GdRuSn4 in I4/mcm by PBE+U => calculated E<sub>g</sub> sampled on the k-grid (possibly larger than the full-zone gap, set to 0 when less than 0.1 eV) 0.00 eV
Cu<sub>2</sub>CoCrO<sub>4</sub> in C2/m by PBE+U => calculated E<sub>g</sub> sampled on the k-grid (possibly larger than the full-zone gap, set to 0 when less than 0.1 eV) 0.00 eV
TlFe3O6 in P2/c by PBE+U => calculated E<sub>g</sub> sampled on the k-grid (possibly larger than the full-zone gap, set to 0 when less than 0.1 eV) 0.91 eV
MnV<sub>2</sub>As<sub>2</sub>O<sub>10</sub> in Fdd2 by PBE+U => calculated E<sub>g</sub> sampled on the k-grid (possibly larger than the full-zone gap, set to 0 when less than 0.1 eV) 1.79 eV
NiHfNb<sub>2</sub>O<sub>8</sub> in P2 by PBE+U => calculated E<sub>g</sub> sampled on the k-grid (possibly larger than the full-zone gap, set to 0 when less than 0.1 eV) 2.91 eV
Tl2ZnFeF7 in Imma by r2SCAN meta-GGA => calculated E<sub>g</sub> sampled on the k-grid (possibly larger than the full-zone gap, set to 0 when less than 0.1 eV) 2.17 eV
HfCo2P12 in C2/c by DFT (PBE) => calculated E<sub>g</sub> sampled on the k-grid (possibly larger than the full-zone gap, set to 0 when less than 0.1 eV) 0.00 eV
TlCoRhF<sub>6</sub> in P4<sub>2</sub>nm by r2SCAN meta-GGA => calculated E<sub>g</sub> sampled on the k-grid (possibly larger than the full-zone gap, set to 0 when less than 0.1 eV) 1.26 eV
Mg<sub>3</sub>Mn<sub>2</sub>O<sub>7</sub> in Cmc2<sub>1</sub> by PBE+U => calculated E<sub>g</sub> sampled on the k-grid (possibly larger than the full-zone gap, set to 0 when less than 0.1 eV) 0.86 eV
Gd<sub>2</sub>IrCo<sub>2</sub>Ge<sub>5</sub> in Ima2 by PBE+U => calculated E<sub>g</sub> sampled on the k-grid (possibly larger than the full-zone gap, set to 0 when less than 0.1 eV) 0.00 eV
Na2Tl2Fe2O7 in P-3m1 by r2SCAN meta-GGA => calculated E<sub>g</sub> sampled on the k-grid (possibly larger than the full-zone gap, set to 0 when less than 0.1 eV) 0.00 eV
RbSrMnO<sub>3</sub> in Cmce by r2SCAN meta-GGA => calculated E<sub>g</sub> sampled on the k-grid (possibly larger than the full-zone gap, set to 0 when less than 0.1 eV) 0.00 eV
Co<sub>3</sub>CuGa in P2<sub>1</sub>3 by DFT (PBE) => calculated E<sub>g</sub> sampled on the k-grid (possibly larger than the full-zone gap, set to 0 when less than 0.1 eV) 0.00 eV
LiAgMn<sub>2</sub>F<sub>6</sub> in P2<sub>1</sub>/m by r2SCAN meta-GGA => calculated E<sub>g</sub> sampled on the k-grid (possibly larger than the full-zone gap, set to 0 when less than 0.1 eV) 1.99 eV
V<sub>3</sub>Zn<sub>3</sub>B in Fd-3m by DFT (PBE) => calculated E<sub>g</sub> sampled on the k-grid (possibly larger than the full-zone gap, set to 0 when less than 0.1 eV) 0.00 eV
Sr<sub>4</sub>Mn<sub>3</sub>F<sub>14</sub> in P-62m by r2SCAN meta-GGA => calculated E<sub>g</sub> sampled on the k-grid (possibly larger than the full-zone gap, set to 0 when less than 0.1 eV) 3.43 eV
Fe<sub>3</sub>Co<sub>3</sub>O<sub>8</sub> in R-3m by PBE+U => calculated E<sub>g</sub> sampled on the k-grid (possibly larger than the full-zone gap, set to 0 when less than 0.1 eV) 1.24 eV
DyTlVO<sub>4</sub> in P4/nmm by r2SCAN meta-GGA (remark: 4f levels left out) => calculated E<sub>g</sub> sampled on the k-grid (possibly larger than the full-zone gap, set to 0 when less than 0.1 eV) 0.00 eV
Nb5Cr4Ni4Ge in I4/mcm by DFT (PBE) => calculated E<sub>g</sub> sampled on the k-grid (possibly larger than the full-zone gap, set to 0 when less than 0.1 eV) 0.00 eV
KCoHfF7 in Cmcm by PBE+U => calculated E<sub>g</sub> sampled on the k-grid (possibly larger than the full-zone gap, set to 0 when less than 0.1 eV) 3.29 eV
SmBiV<sub>2</sub>O<sub>8</sub> in I-4m2 by r2SCAN meta-GGA (remark: 4f levels left out) => calculated E<sub>g</sub> sampled on the k-grid (possibly larger than the full-zone gap, set to 0 when less than 0.1 eV) 3.08 eV
MnFeP<sub>8</sub> in Cc by DFT (PBE) => calculated E<sub>g</sub> sampled on the k-grid (possibly larger than the full-zone gap, set to 0 when less than 0.1 eV) 0.00 eV
Na<sub>6</sub>Ti<sub>2</sub>MnF<sub>18</sub> in P-3m1 by PBE+U => calculated E<sub>g</sub> sampled on the k-grid (possibly larger than the full-zone gap, set to 0 when less than 0.1 eV) 3.47 eV
Eu<sub>2</sub>Pt<sub>5</sub>Pd<sub>2</sub>In<sub>16</sub> in Cmmm by PBE+U => calculated E<sub>g</sub> sampled on the k-grid (possibly larger than the full-zone gap, set to 0 when less than 0.1 eV) 0.00 eV
SmV<sub>4</sub>Ni<sub>3</sub>O<sub>12</sub> in C2/m by PBE+U (remark: 4f levels left out) => calculated E<sub>g</sub> sampled on the k-grid (possibly larger than the full-zone gap, set to 0 when less than 0.1 eV) 0.00 eV
Lu<sub>2</sub>MnGa<sub>8</sub> in P4/mmm by DFT (PBE) => calculated E<sub>g</sub> sampled on the k-grid (possibly larger than the full-zone gap, set to 0 when less than 0.1 eV) 0.00 eV
Zr2Mn12As7 in P-6 by DFT (PBE) => calculated E<sub>g</sub> sampled on the k-grid (possibly larger than the full-zone gap, set to 0 when less than 0.1 eV) 0.00 eV
MnFeCoSi in I-4 by DFT (PBE) => calculated E<sub>g</sub> sampled on the k-grid (possibly larger than the full-zone gap, set to 0 when less than 0.1 eV) 0.00 eV
Mn<sub>2</sub>NiNb<sub>2</sub>O<sub>8</sub> in C2/c by r2SCAN meta-GGA => calculated E<sub>g</sub> sampled on the k-grid (possibly larger than the full-zone gap, set to 0 when less than 0.1 eV) 1.50 eV
Lu<sub>5</sub>Cr<sub>2</sub>In<sub>2</sub>Al<sub>2</sub> in Pbam by DFT (PBE) => calculated E<sub>g</sub> sampled on the k-grid (possibly larger than the full-zone gap, set to 0 when less than 0.1 eV) 0.00 eV
NaSbV<sub>2</sub>O<sub>6</sub> in P4mm by r2SCAN meta-GGA => calculated E<sub>g</sub> sampled on the k-grid (possibly larger than the full-zone gap, set to 0 when less than 0.1 eV) 1.39 eV
VRu<sub>2</sub>O<sub>6</sub> in C2/c by r2SCAN meta-GGA => calculated E<sub>g</sub> sampled on the k-grid (possibly larger than the full-zone gap, set to 0 when less than 0.1 eV) 0.00 eV